Simulation summary

Compound  Symmetry  System  Method  Remark  Result  expt.
Cd₅ZnS₃Se₃  #156  -  r2SCAN  -  density 5.086 g/cm^3; mean NN distance 2.537 Å; lattice parameter a 4.183 Å; unit-cell parameter c 20.70 Å; average nearest-neighbor distance at the 4-coordinate Zn site 2.480 Å  -
AgPtIn₃  #10  -  r2SCAN  -  density 10.15 g/cm^3; mean NN distance 2.759 Å; lattice parameter a 5.593 Å; lattice parameter b 4.669 Å; unit-cell parameter c 8.109 Å; ∠(a, c) of the conventional cell 90.75 °  -
Rb6Fe2O5  Cm  -  r2SCAN  -  density 4.008 g/cm^3; mean NN distance 2.302 Å; lattice parameter a 7.195 Å; lattice parameter b 11.74 Å; unit-cell parameter c 6.944 Å; ∠(a, c) of the conventional cell 95.64 °  -
Na₂LiAsSe₄  #82  -  HSE06  -  density 3.552 g/cm^3; mean NN distance 2.541 Å; lattice parameter a 7.208 Å; unit-cell parameter c 7.986 Å; average nearest-neighbor distance at the 4-coordinate As site 2.319 Å  -
BAl₃SbAs₃  #156  -  r2SCAN  -  density 4.093 g/cm^3; mean NN distance 2.361 Å; lattice parameter a 3.942 Å; unit-cell parameter c 13.21 Å; average nearest-neighbor distance at the 4-coordinate B site 2.301 Å  -
Cd₂LaInSi  #107  -  r2SCAN  -  density 7.036 g/cm^3; mean NN distance 2.809 Å; lattice parameter a 4.492 Å; average nearest-neighbor distance at the 8-coordinate Cd site 2.991 Å  -
SeO₂  #1  -  rev-vdW-DF2  -  density 3.858 g/cm^3; mean NN distance 1.712 Å; lattice parameter a 4.255 Å; lattice parameter b 4.420 Å; unit-cell parameter c 5.211 Å; average nearest-neighbor distance at the 2-coordinate Se site 1.750 Å  SeO2 (selenolite, tetragonal, P42/mbc): density 4.161 g/cm³ (299 K, X-ray diffraction)
AlB2-type NbB₂  #191  -  r2SCAN  -  density 6.871 g/cm^3; mean NN distance 2.008 Å; lattice parameter a 3.103 Å; unit-cell parameter c 3.320 Å; average nearest-neighbor distance at the 12-coordinate Nb site 2.442 Å  density 6.97 g/cm³ (hexagonal), a = 3.09, c = 3.3 Å (hexagonal)
Mn₅Ni₆Si  #71  -  r2SCAN  -  density 7.497 g/cm^3; mean NN distance 2.468 Å; lattice parameter a 3.926 Å; lattice parameter b 6.272 Å; unit-cell parameter c 11.78 Å; average nearest-neighbor distance at the 8-coordinate Ni site 2.515 Å  -
MgHfNi₄  #216  biaxially strained by -1.2% in the (001) plane  r2SCAN  -  density 9.470 g/cm^3; mean NN distance 2.494 Å; shortest Mg nearest-neighbour distance 2.778 Å; longest center-to-vertex distance in the Mg coordination polyhedron 2.921 Å; lattice strain Δd/d_0 of the (001) planes 1.308 %  -
WMo₂Ni  #123  -  PBEsol  -  density 12.75 g/cm^3; mean NN distance 2.688 Å; lattice parameter a 3.802 Å; unit-cell parameter c 3.914 Å; average nearest-neighbor distance at the 12-coordinate Mo site 2.715 Å  -
Mg2Zn3SSe4  R3m  -  HSE06  -  density 4.164 g/cm^3; mean NN distance 2.452 Å; lattice parameter a 4.057 Å; unit-cell parameter c 49.75 Å; average nearest-neighbor distance at the 4-coordinate Mg site 2.513 Å  -
MgO  #87  -  PBEsol  -  density 2.367 g/cm^3; mean NN distance 1.931 Å; lattice parameter a 8.103 Å; unit-cell parameter c 3.445 Å; average nearest-neighbor distance at the 4-coordinate Mg site 1.979 Å  MgO (Fm-3m): density 3.58 g/cm³ (Irtran 5)
perovskite KTaO₃  -  initial space group P4mm  HSE06  -  density 7.020 g/cm^3; mean NN distance 2.159 Å; lattice parameter a 3.988 Å; closest interatomic contact involving tantalum 1.994 Å  density 7.012 g/cm³ (cubic perovskite), a = 3.99 Å (cubic perovskite)
Hf2Zr2S5Se3  Pm  -  HSE06+D3  -  density 5.388 g/cm^3; mean NN distance 2.570 Å; lattice parameter a 6.370 Å; lattice parameter b 3.680 Å; unit-cell parameter c 12.31 Å; ∠(a, c) of the conventional cell 90.62 °  -
Eu₃SnSeTe₃  #160  -  PBEsol  -  density 6.895 g/cm^3; mean NN distance 3.120 Å; lattice parameter a 4.445 Å; unit-cell parameter c 43.76 Å; average nearest-neighbor distance at the 6-coordinate Eu site 3.160 Å  -
Sc₂Ti₂CrAl₃  #119  -  r2SCAN  -  density 3.921 g/cm^3; mean NN distance 2.759 Å; lattice parameter a 4.571 Å; unit-cell parameter c 12.92 Å; average nearest-neighbor distance at the 8-coordinate Cr site 2.755 Å  -
Ti₄MoWNi₂  #123  -  r2SCAN  -  density 8.344 g/cm^3; mean NN distance 2.664 Å; lattice parameter a 4.404 Å; unit-cell parameter c 6.040 Å; average nearest-neighbor distance at the 8-coordinate W site 2.682 Å  -
Ni₂Pd₄Cu₃In₃  #156  -  r2SCAN  -  density 10.15 g/cm^3; mean NN distance 2.584 Å; lattice parameter a 4.364 Å; unit-cell parameter c 10.69 Å; average In-site bond length (first coordination sphere) 2.745 Å  -
Co₄CuNiAl₂  #65  -  PBEsol  -  density 7.715 g/cm^3; mean NN distance 2.482 Å; lattice parameter a 5.028 Å; lattice parameter b 7.034 Å; unit-cell parameter c 5.014 Å; average nearest-neighbor distance at the 12-coordinate Cu site 2.510 Å  -
Mn₇S₂Te₅  #160  -  r2SCAN  -  density 4.393 g/cm^3; mean NN distance 2.617 Å; lattice parameter a 4.348 Å; unit-cell parameter c 75.25 Å; average nearest-neighbor distance at the 4-coordinate Mn site 2.678 Å  -
Ta₄Al  #69  -  r2SCAN  -  density 14.16 g/cm^3; mean NN distance 2.807 Å; lattice parameter a 3.396 Å; lattice parameter b 4.545 Å; unit-cell parameter c 22.82 Å; average nearest-neighbor distance at the 14-coordinate Ta site 3.036 Å  -
Mg₂Pt₃Si  #166  -  r2SCAN  -  density 11.44 g/cm^3; mean NN distance 2.568 Å; lattice parameter a 5.433 Å; unit-cell parameter c 11.27 Å; average nearest-neighbor distance at the 12-coordinate Pt site 2.805 Å  -
MnNi₆Cd  #123  -  PBEsol  -  density 9.310 g/cm^3; mean NN distance 2.480 Å; lattice parameter a 5.130 Å; unit-cell parameter c 3.520 Å; average nearest-neighbor distance at the 12-coordinate Cd site 2.584 Å  -
Ba₄TiSn₂RuO₁₂  #166  -  r2SCAN  -  density 6.525 g/cm^3; mean NN distance 2.173 Å; lattice parameter a 5.832 Å; unit-cell parameter c 29.23 Å; average nearest-neighbor distance at the 6-coordinate Ti site 1.972 Å  -
AuAlOSe  #129  -  r2SCAN+rVV10  -  density 8.476 g/cm^3; mean NN distance 2.345 Å; lattice parameter a 3.638 Å; unit-cell parameter c 9.444 Å; average nearest-neighbor distance at the 8-coordinate Au site 2.712 Å  -
C₃H₅NSe₂  #2  -  r2SCAN+D3(BJ)  -  density 2.518 g/cm^3; mean NN distance 1.239 Å; lattice parameter a 5.527 Å; lattice parameter b 6.799 Å; unit-cell parameter c 8.141 Å; average Se-site bond length (first coordination sphere) 1.894 Å  -
NbAlRu  #51  -  r2SCAN  -  density 7.897 g/cm^3; mean NN distance 2.671 Å; lattice parameter a 12.23 Å; lattice parameter b 3.960 Å; unit-cell parameter c 7.673 Å; average nearest-neighbor distance at the 12-coordinate Nb site 2.815 Å  -
Hf₂Ti₇C₆  #1  -  r2SCAN  -  density 6.621 g/cm^3; mean NN distance 2.108 Å; lattice parameter a 5.413 Å; lattice parameter b 5.413 Å; unit-cell parameter c 7.754 Å; average Ti-site bond length (first coordination sphere) 2.156 Å  -
MnAu₃  #221  -  r2SCAN  not the ground state  density 15.60 g/cm^3; mean NN distance 2.896 Å; lattice parameter a 4.096 Å; average nearest-neighbor distance at the 12-coordinate Au site 2.896 Å  -
B2 TiAl  #221  -  PBEsol  -  density 3.953 g/cm^3; mean NN distance 2.733 Å; lattice parameter a 3.156 Å; average nearest-neighbor distance at the 8-coordinate Al site 2.733 Å  TiAl (P4/mmm): density 3.91 g/cm³
YAl₂Hf₃C₅N  #1  -  r2SCAN  -  density 8.125 g/cm^3; mean NN distance 2.097 Å; lattice parameter a 5.643 Å; lattice parameter b 5.723 Å; unit-cell parameter c 5.933 Å; average nearest-neighbor distance at the 6-coordinate Al site 2.409 Å  -